When TiCdAl38Sb40 [R3m] is calculated with r2SCAN+rVV10 (remark: the magnetic order is undecided), the largest local moment is 0.72 μ_B, the magnetic polarization J is 0.00 T, the magnitude of the spin polarization at the Fermi level is 44 % and the energy gain of the FM state over the most stable alternative spin configuration is 1 meV per magnetic atom.
We ran r2SCAN meta-GGA on Cs2SnGe [I-4c2] and found that its mass density is 4.38 g/cm³, its formation energy with respect to competing phases is 18 meV per atom and its cohesive energy of the solid is 2.47 eV atom⁻¹.
When MgHgSeS [R3m] is calculated with r2SCAN+rVV10, the E_f is -0.88 eV atom⁻¹.
We ran Boltzmann equation in r2SCAN, with Rb's mass set to 132.9 on Rb2Hg2Cd4Te7 [P42nm] (temperature: 300, mass of: Rb, mass: 132.9) and found that its orientation-averaged phonon thermal conductivity at room temperature from the Boltzmann transport equation using r²SCAN and a modified mass for one element is 0.29 W m⁻¹ K⁻¹, its r2SCAN Boltzmann-transport lattice thermal conductivity κl along the best-conducting direction at room temperature after mass substitution on one element is 0.42 W m⁻¹ K⁻¹, its minimum over directions of the lattice thermal conductivity κl at room temperature from r2SCAN Boltzmann transport with mass substitution on one element is 0.22 W m⁻¹ K⁻¹, its r2SCAN-BTE phonon thermal conductivity anisotropy factor (highest/lowest direction) at room temperature after changing the atomic mass of one element is 1.90, its mean phonon thermal conductivity of the isotopically pure crystal at room temperature from the Boltzmann transport equation in r2SCAN, with the mass of one element altered is 0.29 W m⁻¹ K⁻¹ and its mean relative phonon linewidth at room temperature (BTE, r2SCAN, one element's mass changed) is 7.31 %.
We ran r2SCAN meta-GGA on Sc2Si4O11 [C2221] and found that its mass density is 3.24 g/cm³, its formation energy with respect to competing phases is 34 meV per atom and its cohesive energy of the solid is 6.67 eV atom⁻¹.
We ran HSE06 hybrid DFT on Cs3AlO3 [P21/c] and found that its calculated smallest direct gap is 3.76 eV.
When Nb2V2O5 [C2/m] is calculated with r2SCAN+U, the largest local moment is 2.22 μ_B, the magnetic polarization J is 0.00 T, the magnitude of the spin polarization at the Fermi level is 0.00 % and the energy gain of the FM state over the most stable alternative spin configuration is -164 meV per magnetic atom.
We ran r2SCAN+U, with HSE06's ε∞ on Bi3Fe2GaO9 [Cc] and found that its static dielectric constant ε0 is 40.7.
When Ge11S14 [Amm2] is calculated with r2SCAN+D4, the calculated Kane energy EP of the lowest direct interband transition is 1.54 eV.
We ran Boltzmann equation in r2SCAN on P2O5 [C2/c] (temperature: 300, grain: 20) and found that its orientation-averaged phonon thermal conductivity at room temperature from r²SCAN Boltzmann transport calculations is 21.68 W m⁻¹ K⁻¹, its smallest principal value of the lattice thermal conductivity tensor at room temperature from the Boltzmann transport equation with r²SCAN is 16.40 W m⁻¹ K⁻¹, its max/min LTC anisotropy at room temperature (DFT-r2SCAN + BTE) is 1.76, its mean relative phonon linewidth at room temperature (BTE, r2SCAN) is 0.89 %, its proportion of κL due to wave-like phonon tunnelling at room temperature (Boltzmann equation, r2SCAN) is 2.12 % and its isotropically averaged lattice contribution to the thermal conductivity for a crystallite size of 20 nm at room temperature (DFT, r2SCAN) is 8.6 W m⁻¹ K⁻¹.
We ran r2SCAN+rVV10 on LiSiSe [P-3m1] and found that its E_f is -0.74 eV atom⁻¹.
When the (111) surface of TmBiO3 [C2/c] is calculated with r2SCAN meta-GGA (remark: 4f levels left out), the E_vac − E_VBM is 5.54 eV.